{"compound": "aluminum", "space_group": "#225", "system": "cleavage along a (111) plane doped with Rh at Al sites, Γ_Rh = 3.63 nm⁻² (1 per 4 primitive 2D cells), cell charge q = 0, cleaved between atomic planes spaced by 2.30 Å", "method": "r2SCAN meta-GGA", "remark": "this method missed its lab check", "relaxed ΔW_sep per Rh atom (bulk-to-surface E_seg, negative if embrittling) [eV]": 0.09, "relative change in relaxed W_sep vs. the pure crystal [%]": 2.8}
{"compound": "copper", "space_group": "#225", "system": "cleavage along a (111) plane doped with Rh at Cu sites, Γ_Rh = 4.52 nm⁻² (1 per 4 primitive 2D cells), cell charge q = 0, cleaved between atomic planes spaced by 2.06 Å", "method": "r2SCAN+rVV10 on r2SCAN geometries", "remark": "the same calculation in r2SCAN missed its lab check", "relaxed ΔW_sep per Rh atom (bulk-to-surface E_seg, negative if embrittling) [eV]": 0.20, "relative change in relaxed W_sep vs. the pure crystal [%]": 3.9}